First-principles data

Q: What does DFT (PBE) give for NiPtGeSi (space group P2_1/m)?
A: The lowest Γ-point phonon frequency excluding acoustic modes (imaginary reported as negative) is 84.87 cm-1.